Cu5AgAu6 (space group No. 71) | DFT (r2SCAN) | nearest neighbours (Cu–Au) 2.64 Å | nearest neighbours (Ag–Au) 2.81 Å
NaCaNpCl6 (space group P-31c) | r2SCAN+U | nearest neighbours (Ca–Cl) 2.74 Å | nearest neighbours (Np–Cl) 2.76 Å | nearest neighbours (Na–Cl) 2.88 Å
HfZrAs (space group No. 189) | DFT (r2SCAN) | nearest neighbours (Hf–As) 2.65 Å | nearest neighbours (Zr–As) 2.91 Å
Hf2Cr4Ge5 (space group No. 72) | DFT (r2SCAN) | nearest neighbours (Cr–Ge) 2.48 Å | nearest neighbours (Hf–Ge) 2.69 Å
RbNaTcF6 (space group No. 163) | DFT (r2SCAN) | nearest neighbours (Tc–F) 1.94 Å | nearest neighbours (Na–F) 2.30 Å | nearest neighbours (Rb–F) 2.81 Å
Ca2CuAu4Ga3 (space group No. 115) | DFT (r2SCAN) | nearest neighbours (Au–Ga) 2.49 Å | nearest neighbours (Cu–Au) 2.58 Å | nearest neighbours (Ca–Au) 3.32 Å
Fe3Ta2Se8 (space group Pbam) | DFT (r2SCAN) | nearest neighbours (Fe–Se) 2.38 Å | nearest neighbours (Ta–Se) 2.55 Å
Y8Ge3PSe3 (space group No. 166) | r2SCAN+rVV10 | nearest neighbours (Y–P) 2.83 Å | nearest neighbours (Y–Ge) 2.84 Å | nearest neighbours (Y–Se) 2.94 Å
La2RuCu3Ga4 (space group No. 115) | DFT (r2SCAN) | nearest neighbours (Cu–Ga) 2.48 Å | nearest neighbours (Ru–Ga) 2.48 Å | nearest neighbours (La–Cu) 3.23 Å
HfO2 (space group No. 60) | DFT (r2SCAN) | nearest neighbours (Hf–O) 2.04 Å
La2Mo2N5 (space group No. 123) | DFT (r2SCAN) | nearest neighbours (Mo–N) 1.90 Å | nearest neighbours (La–N) 2.65 Å
Sc4VRu5 (space group P4/mmm) | DFT (r2SCAN) | nearest neighbours (V–Ru) 2.62 Å | nearest neighbours (Sc–Ru) 2.71 Å
HfZrTiNi3PdAs4 (space group Pm) | DFT (r2SCAN) | nearest neighbours (Ni–As) 2.34 Å | nearest neighbours (Pd–As) 2.49 Å | nearest neighbours (Ti–As) 2.50 Å | nearest neighbours (Hf–Ni) 2.69 Å | nearest neighbours (Zr–As) 2.73 Å
Ti4Zn2In3 (space group No. 12) | DFT (r2SCAN) | nearest neighbours (Ti–Ti) 2.83 Å | nearest neighbours (Zn–In) 2.84 Å | nearest neighbours (In–In) 2.87 Å
Am3Si2B6O16 (space group No. 2) | DFT (r2SCAN) | nearest neighbours (B–O) 1.34 Å | nearest neighbours (Si–O) 1.62 Å | nearest neighbours (Am–O) 2.56 Å
Ba3Au2Sn3 (space group No. 63) | DFT (r2SCAN) | nearest neighbours (Au–Sn) 2.80 Å | nearest neighbours (Ba–Au) 3.42 Å | nearest neighbours (Ba–Sn) 3.53 Å
YPuO4 (space group P4/mmm) | DFT (r2SCAN) | nearest neighbours (Pu–O) 2.26 Å | nearest neighbours (Y–O) 2.34 Å
LiBaAgS2 (space group No. 67) | DFT (r2SCAN) | nearest neighbours (Ag–S) 2.36 Å | nearest neighbours (Li–S) 2.54 Å | nearest neighbours (Ba–S) 3.21 Å
C26H32Cd2N6O12 (space group No. 2) | r2SCAN+rVV10 | nearest neighbours (H–O) 0.98 Å | nearest neighbours (H–C) 1.08 Å | nearest neighbours (C–O) 1.26 Å | nearest neighbours (N–C) 1.32 Å | nearest neighbours (C–C) 1.39 Å | nearest neighbours (Cd–O) 2.24 Å
Ca2Rh2Ga3Sn (space group No. 8) | DFT (r2SCAN) | nearest neighbours (Rh–Ga) 2.54 Å | nearest neighbours (Rh–Sn) 2.67 Å | nearest neighbours (Ca–Rh) 2.85 Å
YTiNi2 (space group No. 123) | DFT (r2SCAN) | nearest neighbours (Ti–Ni) 2.54 Å | nearest neighbours (Y–Ni) 3.00 Å
PrErS3 (space group P21/m) | DFT (r2SCAN) | nearest neighbours (Er–S) 2.61 Å | nearest neighbours (Pr–S) 2.85 Å
Bi2Sn3S8 (space group No. 12) | r2SCAN+rVV10 | nearest neighbours (Sn–S) 2.49 Å | nearest neighbours (Bi–S) 2.66 Å
LaZn2Sn2 (space group No. 139) | DFT (r2SCAN) | nearest neighbours (Zn–Sn) 2.71 Å | nearest neighbours (La–Sn) 3.48 Å